Cd₄BeSeTe₄ (space group R3m, No. 160); HSE06; density 5.546 g/cm³; mean distance to the nearest neighbour 2.665 Å; lattice constant a 4.443 Å; lattice constant c 55.06 Å; mean distance from the Be site to its 4 nearest neighbours 2.595 Å
Mg₂Zn₂S₃Te (space group P3m1, No. 156), same cell size and shape as Cd₂Zn₂S₃Te; r²SCANh; computed smallest direct gap 1.122 eV
Al6P3AsSb2 (space group P3m1); mBEEF; mean electron mass 0.26 m_e
zinc-blende boron phosphide (space group F-43m, No. 216); BLYP; mean electronic relative permittivity 8.762; long-wavelength refractive index (mean over directions) 2.960; birefringence (extraordinary less ordinary index) 0.000; vs measured: electronic permittivity = 8.2 (zinc-blende), refractive index = 3.3 (at 496 nm, 298 K, Brewster angle)
A15 Mo3Pt (space group Pm-3n); HSE06; density of states within about 0.4 eV of the Fermi level 0.743 states/eV per atom
SrAg2SnSi (space group I4mm); HSE06; lowest optical phonon at the zone centre (negative if imaginary) 54.97 cm⁻¹
LiAl₂NbO₆ (space group R3, No. 146); HSE06; computed band gap 5.15 eV
Hg₄CdSSe₄ (space group Imm2, No. 44); r2SCAN; density 7.283 g/cm³; mean distance to the nearest neighbour 2.625 Å; lattice constant a 4.338 Å; lattice constant b 21.69 Å; lattice constant c 6.121 Å; mean distance from the Hg site to its 4 nearest neighbours 2.665 Å
La2Pd2SnAs (space group P-6m2); HSE06; density of states within about 0.2 eV of the Fermi level 0.412 states/eV per atom
La₃N₂S (space group P-3m1, No. 164); HSE12s; computed band gap 0.00 eV
Cd4MgTe5 (space group Imm2); PET-MAD-S 1.6 (machine-learned potential); volume 34.9 Å³/atom
WTi₅N₃ (space group P3m1, No. 156), same cell size and shape as WMo₅N₃; HSE06; density of states within about 0.2 eV of the Fermi level 0.570 states/eV per atom
H₄SnP₂F₂ (space group C2/m, No. 12); DD-PBE0; computed band gap 2.81 eV
HfTaC₂ (space group P4/mmm, No. 123); PBEsol; elastic Debye temperature 575.9 K
Ba₂Sr₃Pt (space group C2/m, No. 12); WC; density of states within about 0.4 eV of the Fermi level 0.838 states/eV per atom
Mg3HgS4 (space group P-43m), at 4 GPa; LDA; computed band gap 1.95 eV